DFT results

Compound	Space group	System	Theory	Remark	Result
Mn8Co10NiPd	#139	-	LDA	-	net magnetization 1.6 μB per atom
MoW2Al6	#21	under 6 GPa	PBEsol+DMFT	-	largest persistent d-electron local moment in the paramagnet 0.194 μB; largest equal-time local magnetic moment of any d shell 1.762 μB; mass enhancement m*/m 1.042
Cu2CdSnTe4	#39	-	r²SCAN+SOC	-	N(E) within ~0.4 eV of EF 0.288 states/eV per atom
C7H5Br2NO2	#2	-3% uniaxial strain parallel to [001]	rVV10	doubtful	electron effective mass 5.39 m_e
C4H5NO3	#19	under 3 GPa	GW (G0W0@r²SCAN)	-	calculated minimum direct band gap 7.152 eV
LuCuO2	#166	ε = -2.4% along [1-100], all other strain components zero	PBEsol	-	elastic strain energy 5.981 meV/atom; uniaxial stress σ (positive in tension) -4.878 GPa
CaCo2Ge2	#139	-	r²SCAN	-	formation energy -0.4 eV/atom
Sc3InTe6	#160	-	HSE06+D3(BJ)	-	calculated minimum direct band gap 1.710 eV